Calculated properties

(411) twin boundary in rutile SnO2 by r2SCAN (remark: not checked against measurements) => W_sep (perfect crystal, cleaved on the boundary planes) 3.44 J/m²
amorphous In-Zn oxide (In:Zn = 1:1), O atom (bonded to 2 In and 3 Zn at 1.95 to 2.50 Å), defect-free, quenched sample 4 by r2SCAN (remark: such values missed their lab check; a learned potential made the glass) => ¹⁷O NMR quadrupolar coupling parameter C_Q 3.04 MHz, electric-field-gradient (EFG) asymmetry η 0.81
a-SiO2 with 4.1 Si-CH3 groups/nm², etch step (*O)2Si(CH3)2 + HF(g) + HF(g) → (*O)SiF(CH3)2 + *OH + HF(g) (HF breaking the Si-O back bond, with a second HF as the proton's relay), central Si with r(Si–O) = 1.64, 1.65 Å and r(Si–C) = 1.84, 1.85 Å before reaction, scissile bond 1.65 Å, A_cell = 1.45 nm² by HSE06-D3(BJ)//r2SCAN+rVV10 with a ωB97M-V cluster correction (remark: not checked against measurements; may include the release of crowding strain; one patch of a glass that a learned potential made; one site of one small amorphous model) => reaction energy from separated reactants to separated products -0.64 eV, final-state energy relative to the separated reactants (products still adsorbed) -0.82 eV
low-density non-crystalline InGaZnO4 (mass density 5.53 g/cm³), O atom (bonded to 1 In and 2 Zn; to 2 In and 2 Zn without the defect; 2.94 Å from the defect) at an O vacancy holding one H (charge -1; as H on metal; the missing O was bonded to 1 In, 1 Ga and 2 Zn; nearest metals Zn at 1.9 Å, Ga at 1.9 Å, In at 2.3 Å, Zn at 2.4 Å and Ga at 3.5 Å) by r2SCAN (remark: not checked against measurements; a learned potential made the glass; it may ionize in a larger cell; metals trap two of the electrons, and in HSE06 such forms are almost never as stable as charge +1; without the cell's charged background, about 0.2 eV higher per unit of positive charge; with the core hole its sign may differ) => O 1s XPS binding energy shift (initial-state approximation) referenced to the mean of all O sites in the defect-free film -0.29 eV, O 1s BE shift (initial state only, same atom, defective minus pristine) -0.51 eV
MoSi2 (I4/mmm), free-standing 1.81 nm thick (110) film, 8 atomic layers, with 5.6 H atoms/nm² adsorbed in an ordered layer on the top face by r2SCAN (remark: this method missed its lab check on elements' work functions) => (Φ_top + Φ_bottom)/2 4.82 eV
gaseous RuCl2Br2, name: dibromodichlororuthenium by ωB97M-V//ωB97X-D3(BJ) => weight of Ru-centered 4d orbitals in the relaxed anion's excess-electron orbital 84 %, weight of Ru-centered 5s orbitals in the relaxed anion's excess-electron orbital 9 %, r_rms of the extra electron's orbital in the relaxed anion 1.2 Å
cubic boron arsenide, Ta interstitial, charge state +1 by HSE06 (remark: from a small supercell, whose images affect the defect strongly) => minimum principal value of the onsite force-constant tensor Φii of the tantalum atom 27.9 eV/Å², on-site force constant of Ta along the intermediate principal axis 27.9 eV/Å², on-site spring constant k_max of tantalum in the direction of greatest stiffness 41.7 eV/Å²
the gas-phase reaction [ScPh3]2 → 2 ScPh3 by r2SCAN-D4//PBE0-D3(BJ) (remark: not checked against measurements) => dissociation enthalpy at 298 K 259.7 kJ mol⁻¹